Simulation summary

Formula, Symmetry, System, Theory, Result
Al3GaO4, "P1, triclinic", "+2.4% uniaxial strain along [001], other dimensions held", PBEsol, static relative permittivity 7.5
In3GaTeS3, Pm, +1.5% biaxial strain in the (001) plane, r2SCAN+D3(BJ), lowest Γ-point phonon frequency excluding acoustic modes (imaginary reported as negative) 41.93 cm^-1; average high-frequency dielectric constant 9.641; isotropically averaged refractive index n(λ → ∞) 3.105
Ag4I3Cl, "Pm-3m, cubic", -, PBEsol, bulk modulus B_0 49 GPa
AuCd-type NbPt, -, -, r2SCAN+SOC, mean atomic volume 16.2 Å³/atom